PBEsol gives CdB2GeO6 (R-3) a theoretical band-gap energy of 3.47 eV.